Calculated properties

[DFT-r2SCAN] Ru substituting for Al at the (211) twin boundary in θ-CuAl2, 1.36 solute atoms per nm² (remark: not checked against measurements; may include another fault beside the boundary): E_seg at the most stable site vs. the same site type in bulk CuAl₂ (negative if bound) = -1.12 eV